{"compound": "VW2CN2", "space_group": "C2", "system": "at 15 GPa", "method": "r²SCAN+D3(BJ)-ATM", "density of states within about 0.2 eV of the Fermi level [states/eV per atom]": 0.326}
{"compound": "TaAlO4", "space_group": "F-43m", "method": "PBEsol", "energy of formation [eV per atom]": -2.87}
{"compound": "PbSi2Ge3", "space_group": "P3m1", "method": "LAK", "energy of formation [eV per atom]": 0.23}
{"compound": "PbLi2Br4", "space_group": "C2/m", "method": "PBEsol", "mean electron mass [electron masses]": 0.42}
{"compound": "Pt2MnMg", "space_group": "Pmmm", "system": "4.5 GPa", "method": "LDA", "net moment [μB per atom]": 0.00}
{"compound": "ZnHg5S2Te4", "space_group": "P3m1", "method": "PET-OMAD-S (machine-learned potential)", "elastic constant C44 [GPa]": 11.13, "Poisson's ratio (Hill average)": 0.366, "longitudinal speed of sound in a polycrystal [km/s]": 2.883, "transverse speed of sound in a polycrystal [km/s]": 1.324, "elastic Debye temperature [K]": 142.5}
{"compound": "InRbCs2F6", "space_group": "R-3", "method": "HSE06", "mean electron mass [electron masses]": 0.50}
{"compound": "Hg3La2Ca", "space_group": "P4/mmm", "method": "HSE06", "bulk modulus [GPa]": 45}